Task: estimate the r2SCAN result for a Zn atom (bonded to 4 O; 3.70 Å from the defect) at an O vacancy holding two H (charge +2; as one H on metal and a hydroxyl; the missing O was bonded to 2 In and 1 Zn; nearest metals In at 2.0 Å, Zn at 2.5 Å, Zn at 2.8 Å, Zn at 3.7 Å and Ga at 4.0 Å) in amorphous InGaZnO4 of low density (4.75 g/cm³) (remark: not checked against measurements; a learned potential made the glass; includes a lasting rearrangement of the glass; without the cell's charged background, about 0.2 eV higher per unit of positive charge; with the core hole its sign may differ).
Answer: ΔE_B(Zn 1s, initial state) with respect to the pristine-film Zn average 0.17 eV and initial-state chemical shift of the Zn 1s XPS binding energy from the same atom's defect-free value 0.09 eV